First-principles data

* SrYO(BO3) in Pnma: r²SCAN heat capacity per unit mass at constant volume and 298 K 0.494 J/(g K)
* Mg3Ga2Se6 in R3, holes: HSE06 + spin-orbit coupling Seebeck coefficient (1e+18 cm⁻³ doping, 300 K) 605 uV/K, Seebeck coefficient (1e+19 cm⁻³ doping, 300 K) 407 uV/K, Seebeck coefficient (1e+20 cm⁻³ doping, 300 K) 213 uV/K, Seebeck coefficient (1e+21 cm⁻³ doping, 300 K) 57 uV/K
* Zn4P6N12Te in I-43m, no. 217: r²SCAN E_f -0.65 eV/atom
* Ga4V2O9 in P-3c1, no. 165: r2SCAN+U thermal pressure slope ∂Pth/∂T along a at 300 K 5.3 MPa/K, thermal pressure coefficient along the b axis at 300 K 5.3 MPa/K, thermal pressure coefficient along the c axis at 300 K 3.2 MPa/K
* vanadium diphosphide in C2/m, no. 12: r2SCAN + spin-orbit coupling (remark: The undoped crystal's own electrons and holes change the coefficient by 10 μV/K or more up to 10²¹ per cm³ at 300 K, up to 10²¹ at 600 K and up to 10²¹ at 900 K, and the second set's often at heavier doping and lower temperature too. Those values, of which some even have their sign reversed, hang on the overlap, and on giving electrons and holes the same relaxation time. r2SCAN can close a real gap. HSE06 gives these bands no gap) electrical conductivity per relaxation time σ/τ of the undoped material in its most conductive direction at 300 K 54 ×10¹⁸ per Ω m s, electrical conductivity per relaxation time σ/τ of the undoped material in its most conductive direction at 600 K 63 ×10¹⁸ per Ω m s, electrical conductivity per relaxation time σ/τ of the undoped material in its most conductive direction at 900 K 72 ×10¹⁸ per Ω m s, undoped conductivity-to-relaxation-time ratio in the second most conductive principal direction at 300 K 18 ×10¹⁸ per Ω m s, undoped conductivity-to-relaxation-time ratio in the second most conductive principal direction at 600 K 25 ×10¹⁸ per Ω m s, undoped conductivity-to-relaxation-time ratio in the second most conductive principal direction at 900 K 33 ×10¹⁸ per Ω m s
* β-HfMo2O8 in C2/c, electrons: HSE06 + spin-orbit coupling maximum power factor divided by relaxation time at 300 K 6.3 ×10¹⁰ W/(m K² s), maximum power factor divided by relaxation time at 600 K 15 ×10¹⁰ W/(m K² s), maximum power factor divided by relaxation time at 900 K 19 ×10¹⁰ W/(m K² s)
* titanium(IV) sulfide in P63mc, no. 186: r2SCAN+rVV10 energy above hull (E_hull) 6 meV per atom, cohesive energy 5.20 eV/atom, D_calc 3.15 g/cm³; vs measured: TiS2 (P-3m1): cohesive energy = 4.94 eV per atom (heats of formation), density = 3.22 g/cm³ (293 K)
* Zr3Si in P42/n, no. 86: r²SCAN phonon cutoff frequency 338 cm⁻¹, mean vibrational frequency 183 cm⁻¹, Debye temperature from the mean phonon frequency 352 K, maximum phonon gap width Δω_max 101 cm⁻¹, vibrational zero-point energy 34.1 meV per atom, heat capacity per unit mass at constant volume and 298 K 0.307 J/(g K)